rMS-RPBEl run on tetragonal ZrBi (space group P4/nmm, no. 129), (001)-oriented surface, slab thickness = 12.5 Å (remark: doubtful: it includes the strain energy of another functional's geometry) finished: E_surf = 0.19 J/m2
SCAN+rVV10 run on AgZnPO4 (space group I-4), (100) surface, 12.8 Å film (remark: doubtful: it includes the strain energy of another functional's geometry) finished: E_surf = 0.74 J/m2
EAM (force field) run on hexagonal Mg5Cu (space group P-62m, no. 189), (10-10)-oriented surface, slab thickness = 4.6 Å finished: E_surf = 0.50 J/m2
PET-OMat-S (machine-learned potential) run on orthorhombic MgCd2SSe2 (space group Immm, no. 71), (100)-oriented surface, slab thickness = 7.8 Å finished: E_surf = 0.45 J/m2
DFT-PBEsol run on HfO2 (space group Pca21), (110) surface, 3.6 Å film finished: E_surf = 1.24 J/m2
DFT-HSE06 run on Pt2Ni (space group I4/mmm), (001) surface, 11.0 Å film (remark: doubtful: it includes the strain energy of another functional's geometry) finished: E_surf = 1.73 J/m2
DFT-HSE06 run on monoclinic Li2NbO3 (space group C2/m, no. 12), (010)-oriented surface, slab thickness = 4.4 Å finished: E_surf = 1.81 J/m2
r2SCAN+D3(BJ)+SOC run on hexagonal WPt3 (space group P63/mmc, no. 194), (0001)-oriented surface, slab thickness = 9.2 Å finished: E_surf = 2.40 J/m2